Simulation summary

HSE06 gives cubic aluminum orthovanadate (F-43m) (-1% biaxial strain in the (001) plane) a D_calc of 1.905 g/cc, an avg. NN distance rNN of 1.693 angstrom, a shortest center-to-vertex distance in the V coordination polyhedron of 1.684 angstrom, a longest V bond length in the first coordination shell of 1.684 angstrom and a strain component in the direction normal to (001) of 1.489 %.
HSE06 predicts that orthorhombic Hf3TaNi2 (Fmm2) has a computed energy gap of 0.00 eV.
LDA predicts that tetragonal HfTiPd6Zn4 (I4/mmm) has a near-Fermi-level density of states (DOS, window half-width ≈ 0.4 eV) of 0.537 states/eV per atom.
PBEsol predicts that Ga4Al3Sb7 (R3m) has a hole eff. mass (directional harmonic avg.) of 0.074 m_0, a G_VRH of 30.35 GPa, an isotropic Young's modulus in the Voigt–Reuss–Hill (VRH) scheme of 76.36 GPa, a single-crystal elastic constant C11 of 98.11 GPa and a single-crystal elastic constant C12 of 32.42 GPa.
SCAN+rVV10 gives orthorhombic Mg2PbSnS4 (Pmm2) a computed Eg (direct) of 1.296 eV.
PET-OMat-S (machine-learned potential) gives rhombohedral BaHfSb2 (R-3m) a G_VRH of 26.63 GPa, an isotropic Young's modulus in the Voigt–Reuss–Hill (VRH) scheme of 67.65 GPa, a single-crystal elastic constant C11 of 78.91 GPa, a single-crystal elastic constant C12 of 24.08 GPa, a single-crystal elastic constant C13 of 38.80 GPa and a single-crystal elastic constant C33 of 83.17 GPa.
r2SCAN+D3(BJ) gives C2F4 (P21/c) (at 4 GPa) (remark: without LO-TO splitting) a highest Γ-point phonon frequency of 1935 cm⁻¹.
SevenNet-l3i5+D3(BJ) (machine-learned potential) predicts that rhombohedral Zn2TiPbO6 (R3) has an enthalpy of formation of -1.73 eV atom⁻¹.
HISS+SOC predicts that orthorhombic Ti4AuAg (Cmmm) has a cell volume per atom of 16.8 Å³ per atom.
PBEsol gives monoclinic Cu2ScInW4O16 (C2) (remark: doubtful) a conduction-band effective mass of 2.39 m_0.
r²SCAN predicts that orthorhombic chromium tetraboride (Immm) (-1.6% biaxial strain in the (001) plane) (remark: without LO-TO splitting) has a highest Γ-point phonon frequency of 975 cm⁻¹.
PBEsol predicts that hexagonal MgRh5 (P-62m) (+2% biaxial strain in the (0001) plane, other dimensions held) has a near-Fermi-level density of states (DOS, window half-width ≈ 0.2 eV) of 1.311 states/eV per atom, a strain energy per atom of 16.42 meV per atom and a mean biaxial stress (tension positive) of 8.781 GPa.